## Ba3Pd3Ga in #12
r²SCAN results
Ba-5d N(EF) per eV per Ba atom: 0.44
Pd-4d N(EF) per eV per Pd atom: 0.10
Ga-4s N(EF) per eV per Ga atom: 0.066
Ga-4p N(EF) per eV per Ga atom: 0.59